Calculated properties

When a surface Si atom (bonded to 3 Si, and to Si of the adsorbate; 1.5 Å below the adsorbate-free surface's top heavy atom) beside reacted Si2H6 (split into SiH3 (on Si) and H4OSi (with OH from the slab, with no bond to the surface)) on Si(100)-(2×1) with one OH and one H coadsorbed on each dimer in a non-alternating arrangement along the row (θ = 0.85 nm⁻²) is calculated with PBEsol ΔSCF on r2SCAN+rVV10 geometries (remark: its lab check passed, but had no case like this; other products may be lower), the core-level Si 2p3/2 binding energy (from the vacuum level of the adsorbate-free surface, calibrated to one measured line) is 103.85 eV and the core-level Si 2p3/2 binding-energy shift (relative to the substrate's own line) is 0.14 eV.
When the reaction N-H* + MoO2Cl2 → N-MoO2Cl* + HCl at a full inhibitor layer of benzotriazole (bound by benzotriazole + NH2* → C6H4N3* + NH3; 3.4 per nm²) on a-Si<sub>3</sub>N<sub>4</sub> with an areal density of 4.3 per nm² for NH<sub>2</sub> and 4.3 per nm² for NH (A = 1.16 nm² per cell) is calculated with HSE06-D3(BJ)//r2SCAN+rVV10 (remark: not checked against measurements; a higher saddle may lie on the way; an unconfirmed saddle; its edge-sharing tetrahedra may be unusually reactive; one patch of a glass that a learned potential made; the slab has a lower form), the transition-state energy (relative to the separated reactants) is 0.87 eV and the activation barrier (from the adsorbed state) is 1.83 eV.
When a free-standing (010) film of 6 cation layers cut from monoclinic (P21/c) Hf0.5Zr0.5O2 (Hf and Zr in alternate planes, with 1 × (3 O replaced by 2 N) on each face per 27 Å² cell) is calculated with HSE06 on r2SCAN+rVV10 geometries (remark: not checked against measurements), the surface energy (mean of both faces, relative to the crystal and free NH3 and H2O at 0 K) is 4.7 J/m2, the energy relative to the bulk monoclinic (P21/c) phase and free NH3 and H2O at 0 K is 1298.2 meV per cation, the energy change from the bare film (per 3 O replaced by 2 N, taking up NH3 and giving off H2O, negative if favorable) is 5.543 eV, the magnitude of the difference between its faces' vacuum levels is 2.27 eV and the change in ionisation energy from the bare film (from the bulk band edge, mean of both faces) is -1.09 eV.
We ran ωB97M-V/SMD//B3LYP-D4 with 12 explicit outer waters plus a DLPNO-CCSD(T) correction found without them on the formation of [Ta(NO<sub>2</sub>)(OH)<sub>4</sub>(H<sub>2</sub>O)] and H<sub>2</sub>O from [TaO(OH)<sub>3</sub>(H<sub>2</sub>O)<sub>2</sub>] and HNO<sub>2</sub> in aqueous solution (ligand, in any protonation state: nitrite) (remark: not checked against measurements, and ωB97M-V/SMD's mean absolute error on binding constants is 1.8 log units) and found that its log10 of the equilibrium constant at 25 °C is -1.4.
We ran r2SCAN on Co substituting for Si at the coincidence interface of Si-terminated CoSi2(111) with N-terminated wurtzite AlN(000-1) (antisite defect on an Si site 2.9 Å off the interface plane, 1 antisite per 1.10 nm², 9:13 surface-cell ratio, 13.9° in-plane rotation, AlN under 0.7% and 0.7% strain) (remark: not checked against measurements; an idealized interface, with no sites tried inside the AlN; the antisite atom relaxes over 1 Å off that site) and found that its segregation energy from a substitutional site in bulk CoSi2 (negative if bound) is -0.86 eV.
We ran r2SCAN+rVV10 on AlCl3 adsorbed on amorphous SiO2 with 4.1 F per nm² (coverage 0.69 per nm², intact) (remark: one small patch, and a learned potential made the glass; the surface is metastable, as it has a lower form) and found that its deformation energy of the surface is 0.21 eV, its deformation energy of the adsorbate is 0.21 eV, its interaction energy of the deformed adsorbate and surface is -1.31 eV, its nonlocal dispersion term of the adsorption energy is -0.24 eV, its zero-point energy change on adsorption is 0.03 eV and its highest harmonic wavenumber of the adsorbate is 583 cm-1.
We ran HSE06 on interstitial As in bixbyite In2O3 (Ia-3) (remark: a lower state may be missing; an unsure finite-size correction; the host's gap may be too narrow; this method missed its lab check) and found that its transition level above valence band (+5/+3) is 0.84 eV and its transition level below conduction band (+5/+3) is 1.77 eV.
We ran LAK on r2SCAN geometries on a Ga atom (neighbours O at 1.84, 1.85, 1.90 and 2.00 Å; nearest metal In at 3.03 Å; 1.97 Å from the defect) at an O vacancy (charge +1; the missing O was bonded to 1 In and 2 Ga; nearest metals Ga at 2.0 Å, In at 2.1 Å, Ga at 2.6 Å, Ga at 2.9 Å and In at 3.6 Å) in amorphous ternary oxide containing indium and gallium in a mole ratio of 2 to 1 (remark: a learned potential made the glass; the structure isn't a minimum in HSE06; it may ionize in a larger cell; this form is never the stable one in HSE06) and found that its net s spin on the atom (in its PAW sphere) is 0.028 electrons, its net p spin on the atom (in its PAW sphere) is 0.024 electrons and its net d spin on the atom (in its PAW sphere) is 0.010 electrons.
We ran rev-vdW-DF2 on the Pt_Mo defect 5.0 Å beneath the Si-terminated surface of tetragonal MoSi<sub>2</sub>(112) and found that its height of Pt above the clean surface's top atoms is -5.01 Å, its displacement of Pt from the lattice site is 0.03 Å, its distance from Pt to the nearest Si is 2.63 Å, its distance from Pt to the nearest Mo is 3.14 Å, its Bader charge of Pt is -1.11 e and its largest displacement of a host atom is 0.27 Å.
When an In atom (neighbours O at 2.07, 2.08, 2.10, 2.14 and 2.26 Å; nearest metal Zn at 2.96 Å; 5.43 Å from the defect) at an O vacancy holding one H (charge 0; as H on metal; the missing O was bonded to 1 In and 3 Zn; nearest metals Zn at 1.7 Å, Zn at 1.9 Å, Zn at 2.6 Å, In at 2.7 Å and Ga at 3.2 Å) in a-InGaZnO<sub>4</sub> is calculated with HSE06 on r2SCAN geometries (remark: not checked against measurements; a learned potential made the glass; this method's Ga and In couplings were 30 to 70% too small in two measured radicals; the isotropic part lacks core polarization; this form is never the stable one in HSE06), the isotropic ¹¹⁵In hyperfine coupling is 100 MHz, the principal ¹¹⁵In hyperfine value (smallest in size) is 99.0 MHz, the principal ¹¹⁵In hyperfine value (middle in size) is 99.0 MHz and the principal ¹¹⁵In hyperfine value (largest in size) is 103 MHz.
When La<sub>4</sub>B<sub>2</sub>CI<sub>5</sub> (C2/m) (structure optimized with r2SCAN, axes chosen so that a > c > b) is calculated with r2SCAN + Boltzmann transport with a constant mean free path (remark: this method missed its lab check; without dispersion, so weakly bound layers or chains may lie too far apart; a component's sign depends on the scattering that is assumed; so anisotropic that a polycrystal's value can lie far from the mean; numerically unsure, as it hardly conducts in one direction), the ordinary weak-field Hall coefficient at 295 K (negative if electron-like) (averaged over directions) is -184 ×10⁻¹⁰ m³/C.
When the reaction O-H* + O-Hf(OMe)3* → (O)2Hf(OMe)2* + MeOH (later ligand exchange; following O-H* + Hf(OMe)4 → O-Hf(OMe)3* + MeOH; the grafted Hf is bonded to two O of the surface) on hydroxylated m-HfO<sub>2</sub>(-111) with 2.3 terminal and 2.3 bridging OH groups per nm² (A = 1.31 nm² per surface cell) is calculated with transition-state theory on ωB97M-V//r2SCAN+rVV10 (remark: r2SCAN+rVV10 missed its lab check on barriers; the products lie above the transition state), the log10 of the rate constant of crossing the barrier in s⁻¹ (100 °C) is -14.4, the log10 of the rate constant of crossing the barrier in s⁻¹ (200 °C) is -8.8, the log10 of the rate constant of crossing the barrier in s⁻¹ (300 °C) is -5.2 and the log10 of the rate constant of crossing the barrier in s⁻¹ (400 °C) is -2.7.
When an H2O impurity (one molecule, intact or as two OH) in amorphous 4:2:3 In-Ga-Zn oxide (at a site beside a void where it rests at charge 0 as two hydroxyls, with O bonded to Zn at 2.00 Å, In at 2.28 Å, In at 2.30 Å, and O bonded to Ga at 1.92 Å, In at 2.25 Å, Fermi level at the conduction band minimum, against water vapour) is calculated with HISS (remark: a learned potential made the glass; not checked against measurements, and a related check on crystals missed; without dispersion; one site in one model), the formation energy (charge 0) is -1.55 eV.
When the reaction Co(CH3CH(CH2)NC(CH3)NCH(CH3)CH3)(iPr-amd)* → Co(iPr-amd)* + CH3CH(CH2)NC(CH3)NCH(CH3)CH3* on Co(0001) (iPr-amd: N,N'-diisopropylacetamidinate) is calculated with r2SCAN+rVV10//rev-vdW-DF2 (remark: the same calculation in rev-vdW-DF2 missed its lab check; its magnetic state may differ from rev-vdW-DF2's; the barrier may be far too high, as the path may not begin at the reactant's lowest pose; no saddle was found on the path), the energy of the proposed path's top above the adsorbed reactant is 1.25 eV.
When the point defect v<sub>Zn</sub> in zinc oxide (charge -1, spin 1/2, about Cs symmetry, nucleus: Zn with 4 O at 1.96 to 1.99 Å, 3.55 Å from the atom with the most spin, mean of 2 alike) is calculated with r2SCAN on HSE06 geometries, the quadrupole coupling eQVzz/h of ⁶⁷Zn is 3.26 MHz and the net spin on the atom (in its Voronoi cell) is 0.000 electrons.
When the gas-phase reaction B(nPr)Cl2 → BHCl2 + propene is calculated with r2SCAN-D4//PBE0-D3(BJ) (remark: not checked against measurements), the reaction enthalpy at 298 K is 137.7 kJ/mol.
We ran r2SCAN + dilute-defect thermodynamics on the Os-Al compound Os<sub>2</sub>Al<sub>3</sub> (I4/mmm) (Os-rich by 0.2 at.%) (remark: this method missed its lab check on diffusion in compounds; uses lower magnetic states in which it wasn't relaxed) and found that its effective activation energy at 300 °C of diffusion by the Al vacancy, formation plus migration (in the basal plane) is 2.99 eV, its effective activation energy at 300 °C of diffusion by the Al antisite-vacancy pair, formation plus migration (in the basal plane) is 7.29 eV, its effective activation energy at 300 °C of diffusion by the Os antisite-vacancy pair, formation plus migration (in the basal plane) is 3.04 eV and its effective activation energy at 300 °C of diffusion by the Al interstitial, formation plus migration (in the basal plane) is 5.80 eV.
We ran r2SCAN+rVV10 on P42/nmc tetragonal HfO<sub>2</sub>, Gd on 6.25% of cation sites, compensating O vacancies on 1.56% of O sites (Hf<sub>30</sub>Gd<sub>2</sub>O<sub>63</sub> SQS supercell, one configuration, matched to the polar phase's (001) plane at +1% biaxial strain, own lowest-energy orientation) (remark: this method missed its lab check; the tetragonal cell is distorted, and is tetragonal only on average) and found that its mean static permittivity (at fixed strain) is 17.4, its static permittivity normal to the film (at fixed strain, with its fourfold axis in the film's plane) is 20.0, its lowest principal static permittivity (at fixed strain) is 13.8, its middle principal static permittivity (at fixed strain) is 18.2 and its highest principal static permittivity (at fixed strain) is 20.3.
When a Zn atom (bonded to 4 O at 1.89 to 2.15 Å) in non-crystalline In–Ga–Zn oxide with [In]:[Ga]:[Zn] = 1:1:4 (quenched sample no. 3, free of defects) is calculated with HSE06 on r2SCAN geometries (remark: such values missed their lab check; a learned potential made the glass), the quadrupole coupling C_Q of ⁶⁷Zn is -26.5 MHz.
When one Cl atom replacing one O atom in amorphous In-Zn oxide (In:Zn atomic ratio 2:1) (mean across sites) is calculated with HSE06 (relaxed in HSE06) (remark: a learned potential made the glass; not checked against measurements), the reaction energy of filling the O vacancy (negative if favourable) (from ½Cl2, charge +2 when empty and +1 when filled, Fermi level at the conduction band minimum) is -1.30 eV.
When the reaction Mo((CH3)3CNH2)(NH2)* → Mo(NH2)* + (CH3)3CNH2* on Mo/N-terminated β-Mo2N(001) is calculated with r2SCAN+rVV10//rev-vdW-DF2 (remark: the same calculation in rev-vdW-DF2 missed its lab check; an earlier saddle may be higher), the activation barrier from the adsorbed reactant is 0.85 eV.
When Al-terminated CsCl-type NiAl(100) roughened by 0.25 monolayer of its own atoms on random lattice sites (averaged over 2 independent structures, in-plane cell area 131 Å²) is calculated with r2SCAN (remark: not checked against measurements), the fraction of reflected electrons that keep their in-plane wavevector is 0.19 and the fraction of electrons reflected into another band is 0.16.
We ran ωB97X-D3(BJ) on the pre-reaction complex for the gas-phase abstraction reaction MoO<sub>2</sub>F<sub>2</sub> + CH<sub>3</sub> → MoO<sub>2</sub>F + CH<sub>3</sub>F (doublet state) and found that its Mo-F distance (bond that the reaction breaks) is 1.86 Å, its Mo-F Mayer bond order (bond that the reaction breaks) is 0.80, its C-F distance (bond that the reaction forms) is 2.85 Å and its C-F Mayer bond order (bond that the reaction forms) is 0.00.
When an O atom (bonded to 3 Ga; 2.67 Å from the defect) at an O vacancy holding one H (charge -1; as H on metal; the missing O was bonded to 3 Ga; nearest metals Ga at 1.7 Å, Ga at 1.9 Å, Ga at 2.2 Å, Ga at 2.7 Å and Ga at 3.2 Å) in a-Ga<sub>2</sub>O<sub>3</sub> is calculated with LAK on r2SCAN geometries (remark: such values missed their lab check; a learned potential made the glass; metals trap two of the electrons, and in HSE06 such forms are almost never as stable as charge +1), the quadrupole coupling C_Q of ¹⁷O is 3.78 MHz.
When a single gas-phase pair of neutral N and Fe atoms (state: lowest found, energy reference: free atoms) is calculated with scalar-relativistic MP2 (remark: not checked against measurements), the interaction energy (0.9 Å apart) is 26.79 eV.
We ran HISS on near-interfacial V_O in an amorphous Al<sub>2</sub>O<sub>3</sub>/SiO<sub>2</sub> bilayer, both layers amorphous (5.2 Å into the amorphous Al2O3 from interface 1, total charge +1, reaction: H in the O vacancy → the vacancy + H on a nearby anion) (remark: one path at one site in one model; the products have a lower arrangement; not checked against measurements) and found that its reverse barrier is 0.39 eV and its reaction energy (final less initial state) is 3.06 eV.
When the aqueous-phase oxidation of In(OH)<sub>2</sub>(H<sub>2</sub>O)-SbH<sub>2</sub> (a model cluster for InSb) with H<sub>2</sub>O<sub>2</sub> at the In-Sb bond (+3 explicit H₂O, c(etchant) = 1 mol/L, stepwise oxidation, alternative to the most favorable path found) is calculated with ωB97M-V/C-PCM//B3LYP-D4 (remark: this method missed its lab check; probably too high, as this functional overestimates saddles with a long O-O bond; the metal has fewer neighbors than in many solids, so may react far more easily than its film; the metal may hold too few waters; ωB97M-V's barriers on metals are below measured ones), the Gibbs energy barrier at 25 °C (largest rise from the reactants or any minimum reached first) is 135.5 kJ/mol.
We ran r2SCAN on an O atom (of a hydroxyl; neighbours Ga at 1.86 Å (which has 4 O), Ga at 1.96 Å (5 O); H at 0.989 Å; 0.99 Å from the defect) at interstitial H (charge -1; as a hydroxyl; nearest metals Ga at 2.4 Å, Ga at 2.4 Å, Ga at 2.4 Å, Ga at 2.5 Å and Ga at 2.8 Å) in non-crystalline In–Ga–Zn oxide with [In]:[Ga]:[Zn] = 1:4:1 (remark: not checked against measurements; a learned potential made the glass; it may ionize in a larger cell; metals trap two of the electrons, and in HSE06 such forms are almost never as stable as charge +1; without the cell's charged background, about 0.2 eV higher per unit of positive charge; with the core hole its sign may differ) and found that its initial-state O 1s binding-energy shift (relative to its element's mean in the defect-free film) is 0.85 eV and its initial-state O 1s binding-energy shift (relative to the same atom without the defect) is 0.73 eV.
When the aqueous conversion of [Sr(C6H4O2)(H2O)6] (distorted dodecahedral, singlet, ligand bound by 2 phenolic O) to [Sr(C6H4O2)(H2O)7] (capped square antiprismatic, singlet, ligand bound by 2 phenolic O) (balanced by liquid water; ligand, in any protonation state: catecholate) is calculated with PBE0-D3(BJ)/SMD//B3LYP-D4 with no outer waters (remark: not checked against measurements), the standard Gibbs energy change at 25 °C is 5.3 kJ/mol.
We ran r2SCAN on one H atom captured in an O vacancy in a-InGaZnO_x (In:Ga:Zn = 2:1:3) (charge: +1, H–Zn bond: 1.69 Å, H–In bond: 1.96 Å, nearest O to H: 2.78 Å) (remark: a learned potential made the glass; this method's wavenumbers just missed their lab check) and found that its highest harmonic wavenumber of H is 1342 cm-1 and its Bader charge of H is -0.44 e.
We ran ωB97X-D3(BJ) on gaseous Mo(cod)(CO)4⁻ (doublet, anion of: tetracarbonyl(1,5-cyclooctadiene)molybdenum) and found that its lowest Hirshfeld spin population on one carbonyl ligand is -0.02 and its highest Hirshfeld spin population on one carbonyl ligand is 0.52.
When CH<sub>3</sub>OH* → CH<sub>2</sub>OH* + H* on Al/Rh-terminated RhAl(110) is calculated with RPBE//rev-vdW-DF2 (remark: not checked against measurements), the reaction energy (each species adsorbed separately) is 0.26 eV.